At the r2SCAN+rVV10 level, CuTeSe [Pnma] shows an average volume per atom of 22 Å^3/atom.
At the r2SCAN meta-GGA level, a random solid solution of LaxY1−xScO3 (x = 0.5) [Pnma] shows an average volume per atom of 13 Å^3/atom.
At the r2SCAN meta-GGA level, a random solid solution of CdSi(As1−xPx)2 (x = 0.625) [I-42d] shows an average volume per atom of 22 Å^3/atom.
According to r2SCAN meta-GGA, cubic perovskite BaMoO3 [Pm-3m] has an average volume per atom of 13 Å^3/atom.
At the r2SCAN meta-GGA level, PrOsPO [P4/nmm] shows an average volume per atom of 17 Å^3/atom.
According to r2SCAN+rVV10, a random solid solution of PbxIn1−xTe (x = 0.233) [Fm-3m] has an average volume per atom of 31 Å^3/atom.
According to r2SCAN meta-GGA, a random solid solution of PdTe1−xSbx (x = 0.25) [P63/mmc] has an average volume per atom of 22 Å^3/atom.
According to r2SCAN+rVV10, TlAg2IrBr8 [P2/m] has an average volume per atom of 27 Å^3/atom.
At the r2SCAN meta-GGA level, a random solid solution of Ti2Ga0.5Sn0.5C [P63/mmc] shows an average volume per atom of 14 Å^3/atom.
At the r2SCAN+U level, a random solid solution of Sr2V0.25Rh0.75O4 [I4/mmm] shows an average volume per atom of 14 Å^3/atom.
At the r2SCAN+rVV10 level, MgCd2Cl6 [C2/m] shows an average volume per atom of 24 Å^3/atom.
At the r2SCAN meta-GGA level, a random solid solution of ScxTi1−xN (x = 0.5) [Fm-3m] (remark: Its Ti was calculated without spin, though such an ion may have a moment. In our three tests the state with spin was the lower, so these values may be a wrong state's) shows an average volume per atom of 10 Å^3/atom.
At the r2SCAN+U level, a random alloy of V0.65Ti0.35O2 [Pnma] shows an average volume per atom of 11 Å^3/atom.
At the r2SCAN+rVV10 level, a random solid solution of CdxZn1−xTe (x = 0.629) [F-43m] shows an average volume per atom of 32 Å^3/atom.
According to r2SCAN+rVV10, Rh2AsTe [P4mm] has an average volume per atom of 22 Å^3/atom.
At the r2SCAN meta-GGA level, a random solid solution of CuScxGa1−xO2 (x = 0.633) [R-3m] shows an average volume per atom of 12 Å^3/atom.